α-Al2O3 [R-3c], Zn on Al's site next to interstitial H, charge 0, C1 symmetry, local vibrational mode: the highest of 3, mainly a stretch of O-H by r²SCAN → kinetic energy distribution (KED) fraction for the H atom in the defect 0.94, squared amplitude of the normalised mass-weighted eigenvector on one O atom at a distance of 0.99 Å from the defect H 0.06, angle between the c axis and the displacement of the defect H atom 37 degrees
the reaction PFO* → PF* + O* on Mo(110) by harmonic transition-state theory on r²SCAN+rVV10//rev-vdW-DF2 (remark: the same calculation in rev-vdW-DF2 missed its lab check on barriers) → base-10 logarithm of the forward reaction rate constant in s⁻¹ at 200 °C 8.1, base-10 logarithm of the forward reaction rate constant in s⁻¹ at 300 °C 9.0, base-10 logarithm of the forward reaction rate constant in s⁻¹ at 400 °C 9.6, log10 of the site-normalized backward rate constant in s⁻¹ at unit coverages, 300 °C -4.9
gas-phase protolysis Rh(CH2CHCHCH2)Cp + N2H4 → Rh(CH2CHCHCH2)(NH2NH) + CpH by transition-state theory with Eckart tunneling on ωB97M-V//ωB97X-D3(BJ) (remark: this method missed its lab check on rates) → log10 k at 100 °C (high-pressure limit, k in cm³ molecule⁻¹ s⁻¹) -35.8, log10 k at 200 °C (high-pressure limit, k in cm³ molecule⁻¹ s⁻¹) -31.4, log10 k at 300 °C (high-pressure limit, k in cm³ molecule⁻¹ s⁻¹) -28.5, log10 k at 400 °C (high-pressure limit, k in cm³ molecule⁻¹ s⁻¹) -26.4
Ru self-diffusion along the Σ7 (21-30)[0001] symmetric tilt grain boundary in hcp Ru by r²SCAN (remark: this method missed its lab check) → Q along [0001] (formation + migration) 2.10 eV, Q along [4-510] (formation + migration) 3.19 eV
the reaction CH2OH* → CH2* + OH* on Pt(111) by rev-vdW-DF2 → TS C···O distance (bond cleavage) 2.89 angstrom, ν‡ (magnitude of the imaginary frequency, fixed slab) 127 cm^-1, q_ads(TS), net Bader charge -0.23 e, ΔZPE‡ (forward) -0.14 eV
hexagonal La2O3 [P-3m1], Br on O's site, on the 1a site with 6 La + 6 O neighbours at a mean 2.94 Å by r²SCAN with HSE06 band edges (remark: a further charge may be stable; this method missed its lab check) → lowest thermodynamically stable charge state 0.00 e
an antiparallel bilayer of HfS2 in AbC CbA stacking, at +4% biaxial strain, sites lettered from the bottom, anions in capitals by HSE06-D3(BJ) on r²SCAN+rVV10 geometries (remark: not checked against measurements; sensitive to the layer spacing, which this method didn't relax) → stacking energy with respect to AbC AcB 101.33 meV per unit cell
SiH₂OC(CH₃)(CHC(CH₃)(O))_ad → acac_ad + SiH₂_ad on CoSi₂(111) (Si termination), acac: acetylacetonate by r²SCAN+rVV10//rev-vdW-DF2 (remark: the same calculation in rev-vdW-DF2 missed its lab check) → activation energy from the adsorbed reactant 1.02 eV
bare tungsten(110), H2O adsorbed on a full inhibitor layer of methoxytrimethylsilane (bound by SiMe3(OMe) → SiC4H11O* + ½ H2; 2.7 per nm²), 1.48 nm² surface unit cell by transition-state theory on r²SCAN+rVV10 (remark: this method missed its lab check on layers' densities and losses; some of the layer's molecules broke further as it was packed) → k_B T² d ln k_des/dT for molecular desorption at 250 °C 0.41 eV, log10 of the prefactor of molecular desorption in s⁻¹ at 250 °C 16.1, log10 k_des (k_des in s⁻¹) for desorption of the intact molecule at 150 °C 11.2, log10 k_des (k_des in s⁻¹) for desorption of the intact molecule at 250 °C 12.2, log10 k_des (k_des in s⁻¹) for desorption of the intact molecule at 350 °C 12.8
the transition state of the gas-phase protolysis Rh(CH2CHCH2)3 + N2H4 → Rh(CH2CHCH2)2(NH2NH) + CH3CHCH2, singlet path by ωB97X-D3(BJ) → absolute value of the imaginary frequency 1200 cm^-1, net Hirshfeld charge on the first reactant moiety 0.06 e
reaction CCl₃I(g) + e⁻ → CCl₃(g) + I⁻(g) by CCSD(T)//ωB97X-D3(BJ) (remark: not checked against measurements) → thermodynamic threshold (T = 0 K) -1.31 eV
gaseous HfCl(NH2)2⁺, singlet, cation of: diamidochlorohafnium by ωB97X-D3(BJ) → zero-point energy E_ZP 1.405 eV, lowest normal-mode frequency (harmonic) 77 cm^-1, maximum harmonic vibrational wavenumber 3606 cm^-1
Ti₅Si₃ [P6₃/mcm, hexagonal], point defect Co_Ti, lowest of the nonequivalent sites, elemental-reference or zero-vacancy-energy bounds for the rich limits, equilibrium with other compounds disregarded by optB86b-vdW on r²SCAN geometries (remark: not checked against measurements) → solution energy of Co under Ti-rich conditions, relative to bulk Co 0.80 eV, solution energy of Co under Si-rich conditions, relative to bulk Co -0.44 eV
the reaction Al(CH3)2Cl2* → Al(CH3)2Cl* + Cl* on Al/Sc-terminated Al3Sc(111) by r²SCAN+rVV10//rev-vdW-DF2 (remark: this method puts whole depositions too far uphill) → energy change of the surface reaction, each species adsorbed on its own -0.42 eV
gaseous ZrF4(NH3)⁺, doublet, in loosely held pieces, cation of: amminetetrafluorozirconium by ωB97X-D3(BJ) → net atomic charge of zirconium in the Hirshfeld scheme 1.13 e, Hirshfeld charge q(F) per atom -0.23 e, Hirshfeld spin population on the Zr atom 0.00, unpaired spin population on each fluorine from Hirshfeld analysis 0.00
amorphous In-Ga-O with In:Ga = 1:2, O atom (bonded to 2 In and 2 Ga; to 2 In and 1 Ga without the defect; 2.93 Å from the defect) at an O vacancy holding one H (charge -1; as H on metal; the missing O was bonded to 2 In and 2 Ga; nearest metals Ga at 1.9 Å, Ga at 2.4 Å, In at 2.5 Å, In at 2.6 Å and In at 2.7 Å) by LAK on r²SCAN geometries (remark: such values missed their lab check; a learned potential made the glass; metals trap two of the electrons, and in HSE06 such forms are almost never as stable as charge +1) → ¹⁷O QCC (C_Q) 2.92 MHz
GaN(0001) with an overlayer of Al₂SiO₅, Ga atom (bonded to 4 N at 1.94 to 1.95 Å; 6.1 Å into the GaN from the interface at the Ga face (0001) of GaN) in a stack by PBEsol ΔSCF on HSE06 geometries (remark: atoms' shifts narrowly missed their lab check; one small model of the interface) → ΔE_B(Ga 2p) referenced to the average line position inside the GaN 0.00 eV, initial-state shift ΔE_B of the Ga 2p level relative to its mean in the interior of the GaN 0.00 eV, ΔBE(Ga 2p) from final-state screening (vs. GaN interior average) 0.00 eV
surface reaction CH₂CH(a) → CH₂(a) + CH(a) over Si-terminated IrSi(011) (axes b < a < c) by RPBE//rev-vdW-DF2 (remark: not checked against measurements) → energy change of the surface reaction, each species adsorbed on its own 1.01 eV
wurtzite AlN, point defect Mnᵢ, charge state +1, free-carrier scattering neglected, defect concentration 1 × 10²⁰ cm⁻³, T = 300 K, RTA by PBEsol (partly with r²SCAN force constants) + T-matrix and Boltzmann transport (remark: the same calculation in r2SCAN missed its lab check on dopants that give free carriers; the defect's scattering is probably a little low) → phonon frequency at 50% cumulative lattice thermal conductivity 3.8 THz, mean free path below which phonons carry 50% of the heat 300 nm
V_Rh on RhSi(011) (MnP prototype, Si termination), bulk-truncated surface, most stable termination by RPBE + transition-state theory with r²SCAN vibrations (remark: the same calculation in r2SCAN missed its lab check on pure metals' adatoms; a lower path may exist) → log10 of the [100]-direction defect diffusion coefficient in cm²/s at 300 °C -15.5, log10 of the surface mass-transport diffusivity δD (cm³/s) at 100 °C along [100], stoichiometric crystal -48.9, log10 of the surface mass-transport diffusivity δD (cm³/s) at 300 °C along [100], stoichiometric crystal -34.4, log10 of the surface mass-transport diffusivity δD (cm³/s) at 400 °C along [100], stoichiometric crystal -30.4
C40 TaSi₂ by TASK (remark: not checked against measurements) → ballistic conductance per unit area across the (0001) plane 0.341 ×10¹⁵ S/m², ballistic conductance per unit area across the (10-10) plane 0.364 ×10¹⁵ S/m², ballistic conductance per unit area across the (11-20) plane 0.382 ×10¹⁵ S/m², ballistic conductance per unit area across the (10-11) plane 0.389 ×10¹⁵ S/m², direction-averaged specific Sharvin conductance 0.382 ×10¹⁵ S/m²
Hf-doped wurtzite Al₀.₇₅Sc₀.₂₅N with Hf on 6.25% of cation sites and charge-compensating vacancies on 2.08% of cation sites, (0001) film, -1% epitaxial strain, one Al₃₂Sc₁₂Hf₃N₄₈ SQS supercell, single-domain state by LDA (remark: not checked against measurements) → e33 piezoelectric coefficient 2.78 C m⁻², e31 piezoelectric coefficient -0.76 C m⁻², e15 piezoelectric coefficient -0.30 C m⁻², piezoelectric modulus e31,f of a laterally clamped film -2.50 C m⁻²
hydrogenated silicon nitride glass (SiN:H, H atomic fraction 20%) represented by Si₄₄N₆₂H₂₆, one CH4 molecule, most stable site in a single supercell, center 2.72 Å from the nearest unperturbed host atom, shortest guest–host distance d(H–H) = 2.21 Å, static by r²SCAN+rVV10 (remark: the glass is a bond-switching model) → 13th largest harmonic wavenumber of the guest species with the host immobilized 100 cm^-1
β-Si3N4(0001) with 6.0 NH2 and 6.0 NH per nm², band of the N-H stretch of hydrogen-bonded NH bonded to two Si (mixed with the N-H stretch of weakly hydrogen-bonded NH bonded to two Si; one mode per cell) at the reacting site after the step Mo(CO)6 → Mo(CO)5* + CO, 1.5 nm² cell by r²SCAN+rVV10 (remark: not checked against measurements; the product may have lower forms) → absolute IR intensity A per cell (E-field perpendicular to the surface) 19 km/mol